First-principles data

When LaSbAs2O8 [No. 82] is calculated with PBEsol (remark: doubtful: the cell and its end members may not have kept one structure), the energy of mixing from LaAsO4 and SbAsO4 in the I41/a structure is 8.188 meV/atom.